First-principles data

Within PBEsol, harmonic, NbRuSb (space group F-43m, no. 216) (element: Sb) is found to have a lowest optical phonon at Γ (negative if imaginary) by PBEsol of 189 cm⁻¹, a highest phonon at Γ without the LO shift by PBEsol of 233 cm⁻¹, a lowest phonon among the waves that double the cell (negative if imaginary) by PBEsol of 106 cm⁻¹, a most imaginary phonon (negative, or 0 if there is none) by PBEsol of 0 cm⁻¹, a top of the phonon spectrum by PBEsol of 294 cm⁻¹ and a mean phonon frequency by PBEsol of 182 cm⁻¹.
ZrBeB (space group P-6m2, no. 187) was studied in PBEsol, harmonic, where its lowest optical phonon at Γ (negative if imaginary) by PBEsol equals 332 cm⁻¹, its highest phonon at Γ without the LO shift by PBEsol equals 704 cm⁻¹, its lowest phonon among the waves that double the cell (negative if imaginary) by PBEsol equals 180 cm⁻¹, its most imaginary phonon (negative, or 0 if there is none) by PBEsol equals 0 cm⁻¹, its top of the phonon spectrum by PBEsol equals 710 cm⁻¹ and its mean phonon frequency by PBEsol equals 415 cm⁻¹.